Task: estimate the DFT (PBEsol) result for tetragonal Zr2MoSi2 in #127.
Answer: stiffness matrix element C33 261.8 GPa, stiffness matrix element C44 139.7 GPa, Poisson's ratio (Voigt–Reuss–Hill average) 0.232, speed of sound (longitudinal, polycrystalline) 7.038 km/s, aggregate shear-wave velocity VS 4.159 km/s and Debye temperature from elastic wave velocities 536.0 K

Q: What does DFT (PBEsol) give for hexagonal LuAgO2 in #194?
A: The stiffness matrix element C33 is 296.6 GPa, the stiffness matrix element C44 is 10.07 GPa and the Poisson's ratio (Voigt–Reuss–Hill average) is 0.378.

Q: What does DFT (PBEsol) give for hexagonal HfZrAl in #194?
A: The stiffness matrix element C33 is 200.7 GPa, the stiffness matrix element C44 is 63.33 GPa, the Poisson's ratio (Voigt–Reuss–Hill average) is 0.277, the speed of sound (longitudinal, polycrystalline) is 4.822 km/s, the aggregate shear-wave velocity VS is 2.679 km/s and the Debye temperature from elastic wave velocities is 329.3 K.

Q: What does HSE06 hybrid DFT give for Hf4Si2CN in P-3m1?
A: The stiffness matrix element C33 is 329.1 GPa, the stiffness matrix element C44 is 148.1 GPa, the Poisson's ratio (Voigt–Reuss–Hill average) is 0.248, the speed of sound (longitudinal, polycrystalline) is 5.478 km/s, the aggregate shear-wave velocity VS is 3.170 km/s and the Debye temperature from elastic wave velocities is 424.0 K.